DFT results

Q: What does TPSSh give for MgCdHg2Se4 in Pmm2 (remark: doubtful: it includes the strain energy of another functional's geometry)?
A: The energy relative to the I-42m order is -0.229 meV/atom.

Q: What does r²SCAN give for the strontium hafnium lead oxide SrHfPb2O6 in F-43m?
A: The mean electron effective mass is 0.37 electron masses.

Task: estimate the PET-OMAD-S (machine-learned potential) result for the zirconium titanium nitride ZrTi2N3 in I4/mmm (uniaxial strain ε = -1.5% along [110]).
Answer: volume 10.2 Å³ per atom

Task: estimate the HSE result for In2MgSe2Te2 in C2 ((001)-plane biaxial strain: -3.6%).
Answer: computed band gap 1.72 eV

Task: estimate the PET-OMAD-S (machine-learned potential) result for ordered In0.5Ga0.5N in Pmc21.
Answer: volume 13.3 Å³ per atom

Q: What does HSE06+SOC give for manganese difluoride in P4/nbm?
A: The largest spin moment on one atom is 4.667 μB and the largest orbital moment on one atom, in size is 0.000 μB.
Measurements on MnF2 (rutile, P42/mnm) find an ordered moment of 5 μB (for Mn).

Q: What does GGA-PBEsol give for the indium tin arsenide In2SnAs in P63/mmc?
A: The lowest optical phonon at the zone centre (negative if imaginary) is 34.76 cm⁻¹.

Q: What does r²SCAN give for CsCrTeO6 in P312 (at 5 GPa)?
A: The net magnetic moment is 0.11 μB per atom.

Q: What does r2SCANh give for Ca6SnSiO2 in P4/mmm (+1.2% biaxial strain in the (110) plane)?
A: The computed band gap is 0.48 eV.

Task: estimate the GGA-PBEsol result for SSb2Zn4 in I4/mmm.
Answer: density of states within about 0.2 eV of the Fermi level 0.383 states/eV per atom

Task: estimate the HSE06+D3 result for beryllium selenide in P-3m1.
Answer: volume 18.4 Å³ per atom

Task: estimate the MACE-MPA-0 (machine-learned potential) result for GeMgS3 in C2/c.
Answer: bulk modulus 46 GPa

Q: What does TASK give for MgCd3Se2Te2 in Cmm2?
A: The onset of strong absorption (10 per μm) is 3.538 eV, the reflectance at 589 nm is 17.12 %, the refractive index at 589 nm is 2.411, the refractive index at 193 nm is 2.088 and the extinction coefficient at 193 nm is 1.485.

Q: What does PET-OMat-S (machine-learned potential) give for the palladium silicide Pd6Si in P4/mmm?
A: The lowest optical phonon at the zone centre (negative if imaginary) is 76.68 cm⁻¹.

Q: What does r²SCAN give for Co6Ge4Si2Zr in P-6m2 (under biaxial strain of +3% in the (0001) plane, other dimensions fixed)?
A: The mean distance to the nearest neighbour is 2.422 Å, the shortest distance from Zr to its first shell of neighbours is 2.585 Å and the longest distance from Zr to its first shell of neighbours is 3.190 Å.

Task: estimate the GGA-PBEsol result for Pb2MgZnTe4 in Pm.
Answer: lowest optical phonon at the zone centre (negative if imaginary) 11.78 cm⁻¹, mean electronic relative permittivity 9.199 and long-wavelength refractive index (mean over directions) 3.033